Eu₂VSbO₇ in No. 46; hybrid DFT (HSE06); calculated minimum direct energy gap: 0.21 eV